First-principles data

[r²SCAN+U+rVV10] Rb3NaMn2Br9 (P-3m1): formation energy = -1.5 eV per atom
[DFT-r2SCAN] VMnAs2 (P-3m1): formation energy = -0.5 eV per atom
[DFT-r2SCAN] Ni6ZnAl (P-6m2): formation energy = -0.3 eV per atom
[DFT-r2SCAN] Sr3Cu2Cd2As4 (P-3m1): formation energy = -0.9 eV per atom
[DFT-r2SCAN] YHf2Pt2 (I4/mmm): formation energy = -1.0 eV per atom
[DFT-r2SCAN] Zr11Co4Al9 (Cmmm): formation energy = -0.5 eV per atom
[r²SCAN+rVV10] C26H28CoF2N4O10 (P-1): formation energy = -0.4 eV per atom
[DFT-r2SCAN] Ca3Al2(SO4)(OH)2F8·2H2O (C2/c): formation energy = -2.7 eV per atom
[DFT-r2SCAN] Ba2PdCu (P2_1/m): formation energy = -0.3 eV per atom
[DFT-r2SCAN] K3HoOs2O9 (P-3m1): formation energy = -1.9 eV per atom
[DFT-r2SCAN] AgAlS2 (silver aluminum sulfide) (R3m): formation energy = -0.8 eV per atom
[DFT-r2SCAN] Ca2PdCu3P4 (P-4m2): formation energy = -0.7 eV per atom
[DFT-r2SCAN] Sr2Pd2Ga (Fdd2): formation energy = -0.7 eV per atom
[r²SCAN+rVV10] C4H7ONICl (P-1): formation energy = -0.3 eV per atom
[DFT-r2SCAN] SrAgP3O9 (P-1): formation energy = -2.4 eV per atom
[r²SCAN+U] Tl3Cu2HgF9 (C2): formation energy = -1.9 eV per atom